| formula | system | functional | result |
|---|---|---|---|
| gaseous RuCl2(CO)3 | name: tricarbonyldichlororuthenium | ωB97M-V//ωB97X-D3(BJ) | Cl 3p contribution to the hole orbital after ionisation without geometry relaxation 61 %; Ru 4d contribution to the hole orbital after ionisation without geometry relaxation 34 %; r.m.s. radius of the orbital that loses an electron on vertical ionisation 2.0 angstrom |
| gaseous NbF3Cl2 | name: dichlorotrifluoroniobium | ωB97M-V//ωB97X-D3(BJ) | Cl 3p contribution to the hole orbital after ionisation without geometry relaxation 86 %; F 2p contribution to the hole orbital after ionisation without geometry relaxation 12 %; r.m.s. radius of the orbital that loses an electron on vertical ionisation 1.5 angstrom |
| gaseous SnFCl3 | name: trichlorofluorotin | ωB97M-V//ωB97X-D3(BJ) | Cl 3p contribution to the hole orbital after ionisation without geometry relaxation 99 %; r.m.s. radius of the orbital that loses an electron on vertical ionisation 2.2 angstrom |
| gaseous YCl3(NHMe2) | name: trichloro(dimethylamine)yttrium | ωB97M-V//ωB97X-D3(BJ) | Cl 3p contribution to the hole orbital after ionisation without geometry relaxation 99 %; r.m.s. radius of the orbital that loses an electron on vertical ionisation 2.7 angstrom |